Simulation summary

[SOGGA] In4GaP4Bi in Imm2: average volume per atom = 26.1 Å³ per atom
[DFT (PBEsol)] indium tantalate in Cmmm: theoretical minimum direct energy gap = 2.498 eV
[vdW-DF-cx] NaYRuH6 in F-43m, -2.4% equibiaxial strain in (111), other strain components zero: total energy per atom referenced to zero strain = 6.163 meV per atom, average in-plane stress (σ_xx + σ_yy)/2 (tensile > 0) = -4.700 GPa
[DFT (PBEsol)] TiMo2Si2C5 in R3m: incompressibility = 216 GPa